DFT results

1. gas-phase reaction ScEt3 → ScEt2 + Et: PBE0-D3(BJ) Sc-C distance to the leaving ligand in the reactant 2.176 Å, total Wiberg-Mayer bond order to the leaving ligand 0.71, relaxed force constant of the bond that breaks 166 N/m, Bader charge on the leaving ligand in the reactant -0.61 e, electronic dissociation energy to unrelaxed fragments 318 kJ/mol
2. gas-phase reaction ScMe3 → ScMe2 + Me: PBE0-D3(BJ) Sc-C distance to the leaving ligand in the reactant 2.185 Å, total Wiberg-Mayer bond order to the leaving ligand 0.78, relaxed force constant of the bond that breaks 157 N/m, Bader charge on the leaving ligand in the reactant -0.64 e, electronic dissociation energy to unrelaxed fragments 325 kJ/mol
3. gas-phase reaction Sc(iPr)3 → Sc(iPr)2 + iPr: PBE0-D3(BJ) Sc-C distance to the leaving ligand in the reactant 2.183 Å, total Wiberg-Mayer bond order to the leaving ligand 0.70, relaxed force constant of the bond that breaks 162 N/m, Bader charge on the leaving ligand in the reactant -0.61 e, electronic dissociation energy to unrelaxed fragments 301 kJ/mol